DFT results

According to HSE06 ΔSCF on r²SCAN+rVV10 geometries, a C atom (in a molecule with no bond to the surface; bonded to O and 2 C) of intact adsorbed acetone on α-cristobalite SiO2(101) with 4.9 single silanols per nm² (coverage 0.61 per nm²) (remark: not checked against measurements; less sure, as electrons probably drifted into a level that the hole pulls down) has a core-level C 1s binding-energy shift (relative to C bonded to O and 2 C in gaseous acetone) of 0.49 eV.
According to PBEsol ΔSCF on r²SCAN+rVV10 geometries, a C atom (in C3H9Si; bonded to 3 H and Si; one of 3 alike) of reacted SiMe3Cl (split into C3H9Si (on O) and Cl (on Hf)) on hydroxylated m-HfO2(-111) slab with 2.3 singly coordinated and 2.3 bridge-bonded OH groups per nm² of surface (surface coverage 0.76 nm⁻²) (remark: not checked against measurements; other products may be lower) has a core-level C 1s binding-energy shift (relative to C bonded to 3 H and Si in gaseous SiMe3Cl) of -0.89 eV.
At the HSE06 ΔSCF level, an added C atom (bonded to 1 C at 1.42 Å and 3 Si at 1.80 to 1.94 Å; 3.1 Å into the 4H-SiC from the interface at the Si face (0001) of 4H-SiC) at interstitial C (charge -1; spin moment 1 μB; 3.1 Å into the 4H-SiC from the interface at the Si face (0001) of 4H-SiC) in a stack of SiO2 on the polar faces of 4H-SiC (remark: atoms' shifts narrowly missed their lab check; one small model of the interface; the mean of any spin-split line) shows a core-level C 1s binding-energy shift (relative to the mean line inside the 4H-SiC without the defect) of -1.27 eV.
At the RPBE ΔSCF on r²SCAN+rVV10 geometries level, a C atom (bonded to H, O and C, and to 2 Ru of the surface) of intact adsorbed butanal on clean Ru(0001) (surface coverage 0.99 nm⁻²) (remark: not checked against measurements) shows a core-level C 1s binding-energy shift (relative to C bonded to H, O and C in gaseous butanal, after adding the adsorbate-free surface's work function) of -3.03 eV.
According to r²SCAN ΔSCF, S on Si's site in 4H-SiC (space group P63mc) (4H polytype, charge +2, on the Si site with 4 C at 1.88 to 1.89 Å, atom: C with 1 S at 1.80 Å and 3 Si at 1.95 to 1.96 Å, 1.8 Å from the defect) (remark: such values missed their lab check) has a core-level C 1s binding-energy shift (relative to the same site in the perfect crystal) of 2.31 eV, a core-level C 1s binding-energy shift (relative to the mean over C's sites in the perfect crystal) of 2.28 eV, an initial-state part of the C 1s shift (relative to the same site in the perfect crystal) of 2.50 eV and a final-state (screening) part of the C 1s shift (relative to the same site in the perfect crystal) of -0.19 eV.
According to HSE06 ΔSCF on r²SCAN+rVV10 geometries, a C atom (bonded to 3 H and C) of intact adsorbed EtOH on clean (0001)-oriented α-Al2O3 surface (surface coverage 0.73 nm⁻²) (remark: not checked against measurements) has a core-level C 1s binding-energy shift (relative to C bonded to 3 H and C in gaseous EtOH) of -0.21 eV.
At the r²SCAN ΔSCF on r²SCAN+rVV10 geometries level, a C atom (bonded to 2 H and C, and to Si of the surface; one of 2 alike) of intact adsorbed C2H4 on pristine p(2×2)-reconstructed Si(100) with buckled dimers (surface coverage 0.85 nm⁻²) (remark: not checked against measurements) shows a core-level C 1s binding-energy shift (relative to C bonded to 2 H and C in gaseous C2H4) of -1.97 eV, an initial-state part of the C 1s shift (relative to C bonded to 2 H and C in gaseous C2H4) of 0.70 eV and a final-state (screening) part of the C 1s shift (relative to C bonded to 2 H and C in gaseous C2H4) of -2.67 eV.
At the PBEsol ΔSCF on r²SCAN+rVV10 geometries level, a C atom (bonded to 3 H and Al) of intact adsorbed AlMe2(OiPr) on clean Mo(110) (surface coverage 0.89 nm⁻²) (remark: not checked against measurements; at best metastable, as a reacted form is lower) shows a core-level C 1s binding-energy shift (relative to C bonded to 3 H and Al in gaseous AlMe2(OiPr), after adding the adsorbate-free surface's work function) of -1.36 eV.
According to RPBE ΔSCF on r²SCAN+rVV10 geometries, a C atom (in C6H15NSi; bonded to 3 H and C; one of 4 alike) of reacted SiH3(NiPr2) (split into C6H16NSi (on N and Ta) and H (on Ta)) on distorted cubic TaN(100) without adsorbates (surface coverage 0.65 nm⁻²) (remark: not checked against measurements; the thin slab distorts; the surface is metastable, as it has a lower form; the slab is probably too thin, so it may be 0.4 eV off; other products may be lower; the hole is probably overscreened in this small cell) has a core-level C 1s binding-energy shift (relative to C bonded to 3 H and C in gaseous SiH3(NiPr2), after adding the adsorbate-free surface's work function) of -1.33 eV.
According to RPBE ΔSCF on r²SCAN+rVV10 geometries, a C atom (in C5H9N2, which has no bond to the surface; bonded to H and 2 N) of reacted 1,3-dimethylimidazol-2-ylidene (turned into C5H9N2 (with H from the slab, with no bond to the surface)) on TiN(111), with a full layer of O in the places of the next N, and H on one O in three (coverage 1.08 per nm²) (remark: not checked against measurements; an idealized termination; other products may be lower; a charge-transfer final state, so the main line may lie higher) has a core-level C 1s binding-energy shift (relative to C bonded to 2 N in gaseous IMe, after adding the adsorbate-free surface's work function) of 0.19 eV.
At the RPBE ΔSCF on r²SCAN+rVV10 geometries level, a C atom (bonded to O, and to 4 W of the surface) of intact adsorbed CO on clean W(110) (surface coverage 0.88 nm⁻²) (remark: not checked against measurements) shows a core-level C 1s binding-energy shift (relative to C bonded to O in gaseous CO, after adding the adsorbate-free surface's work function) of -6.74 eV.
At the r²SCAN ΔSCF on r²SCAN+rVV10 geometries level, a C atom (bonded to H and 2 C, and to N of the surface) of intact adsorbed RuCp2 on pristine β-Si3N4(0001) (surface coverage 0.67 nm⁻²) (remark: not checked against measurements; the surface is metastable, as it has a lower form; partly dissociated, with a bond stretched by over 18%) shows a core-level C 1s binding-energy shift (relative to C bonded to H, 2 C and Ru in gaseous RuCp2) of 1.43 eV, an initial-state part of the C 1s shift (relative to C bonded to H, 2 C and Ru in gaseous RuCp2) of 2.37 eV and a final-state (screening) part of the C 1s shift (relative to C bonded to H, 2 C and Ru in gaseous RuCp2) of -0.94 eV.
At the HSE06 ΔSCF on r²SCAN+rVV10 geometries level, a C atom (bonded to H, C and N; one of 2 alike) of intact adsorbed 1,3-dimethylimidazol-2-ylidene on dimerized (100) surface of Si0.5Ge0.5 with (2×1) periodicity and one hydrogen atom adsorbed on each dimer atom (surface coverage 0.82 nm⁻²) (remark: not checked against measurements; one random arrangement of the alloy; at best metastable, as a reacted form is lower; a bond of the surface opens; less sure, as electrons probably drifted into a level that the hole pulls down) shows a core-level C 1s binding-energy shift (relative to C bonded to H, C and N in gaseous IMe) of 0.80 eV.
At the HSE06 ΔSCF on r²SCAN+rVV10 geometries level, a C atom (bonded to 3 H and N; one of 6 alike) of intact adsorbed HfCp(NMe2)3 on a-InGaZnO4 functionalized with OH at 6.9 groups/nm² (surface coverage 0.86 nm⁻²) (remark: not checked against measurements; one small patch, and a learned potential made the glass; the surface is metastable, as it has a lower form) shows a core-level C 1s binding-energy shift (relative to C bonded to 3 H and N in gaseous HfCp(NMe2)3) of -0.33 eV.
According to PBEsol ΔSCF on r²SCAN+rVV10 geometries, a C atom (bonded to 2 H, N and C) of intact adsorbed BuNH2 on clean Cu(111) (surface coverage 1.14 nm⁻²) (remark: not checked against measurements; the hole is probably overscreened in this small cell) has a core-level C 1s binding-energy shift (relative to C bonded to 2 H, N and C in gaseous BuNH2, after adding the adsorbate-free surface's work function) of -0.49 eV.
At the PBEsol ΔSCF on r²SCAN+rVV10 geometries level, a C atom (in C2H5S; bonded to 2 H, C and S) of reacted EtSH (split into C2H5S (on Ta) and H (on Ta)) on bare Ta(110) (coverage 0.81 per nm²) (remark: not checked against measurements; other products may be lower) shows a core-level C 1s binding-energy shift (relative to C bonded to 2 H, C and S in gaseous EtSH, after adding the adsorbate-free surface's work function) of -1.65 eV.
At the r²SCAN ΔSCF on r²SCAN+rVV10 geometries level, a C atom (in C14H17Ru; bonded to H, 2 C and Ru; one of 4 alike) of reacted Ru(EtCp)2 (split into C14H17Ru (on Al and Ru) and H (on Ru)) on bare (110) face of RuAl (surface coverage 1.00 nm⁻²) (remark: not checked against measurements; other products may be lower) shows a core-level C 1s binding-energy shift (relative to C bonded to H, 2 C and Ru in gaseous Ru(EtCp)2, 1.43, 1.43 and 2.18 Å from its heavy neighbours, after adding the adsorbate-free surface's work function) of -0.96 eV, an initial-state part of the C 1s shift (relative to C bonded to H, 2 C and Ru in gaseous Ru(EtCp)2, 1.43, 1.43 and 2.18 Å from its heavy neighbours, after adding the adsorbate-free surface's work function) of 1.37 eV and a final-state (screening) part of the C 1s shift (relative to C bonded to H, 2 C and Ru in gaseous Ru(EtCp)2, 1.43, 1.43 and 2.18 Å from its heavy neighbours, after adding the adsorbate-free surface's work function) of -2.33 eV.
According to PBEsol ΔSCF on r²SCAN+rVV10 geometries, a C atom (in CH3; bonded to 3 H, and to Al of the surface) of reacted GaMe3 (split into C2H6Ga (on Al) and CH3 (on Al)) on clean Al(111) (surface coverage 0.91 nm⁻²) (remark: not checked against measurements; other products may be lower) has a core-level C 1s binding-energy shift (relative to C bonded to 3 H and Ga in gaseous GaMe3, after adding the adsorbate-free surface's work function) of -2.38 eV.
According to PBEsol ΔSCF on r²SCAN+rVV10 geometries, a C atom (in C6H4N3; bonded to N and 2 C; one of 2 alike) of reacted benzotriazole (split into C6H4N3 (on Zr) and H (on O)) on hydroxylated monoclinic ZrO2(-111), with 4.5 bridging OH per nm² (coverage 0.75 per nm²) (remark: not checked against measurements; other products may be lower) has a core-level C 1s binding-energy shift (relative to C bonded to N and 2 C in gaseous benzotriazole, 1.36, 1.39 and 1.41 Å from its heavy neighbours) of -1.60 eV.
According to r²SCAN ΔSCF on r²SCAN+rVV10 geometries, a C atom (bonded to 3 H and Al) of intact adsorbed AlMe2Cl on bare (010) surface of NiSi (space group Pnma, b < a and b < c) (surface coverage 0.89 nm⁻²) (remark: not checked against measurements; the thin slab distorts; the surface is metastable, as it has a lower form; at best metastable, as a reacted form is lower) has a core-level C 1s binding-energy shift (relative to C bonded to 3 H and Al in gaseous AlMe2Cl, after adding the adsorbate-free surface's work function) of -1.63 eV, an initial-state part of the C 1s shift (relative to C bonded to 3 H and Al in gaseous AlMe2Cl, after adding the adsorbate-free surface's work function) of 0.22 eV and a final-state (screening) part of the C 1s shift (relative to C bonded to 3 H and Al in gaseous AlMe2Cl, after adding the adsorbate-free surface's work function) of -1.85 eV.
According to PBEsol ΔSCF on r²SCAN geometries, Y at a substitutional site in diamond (carbon) (charge -1, atom: C with 3 C at 1.47 Å and 1 Y at 1.99 Å, 2.0 Å from the defect) (remark: such values missed their lab check) has a core-level C 1s binding-energy shift (relative to the perfect crystal) of -3.61 eV.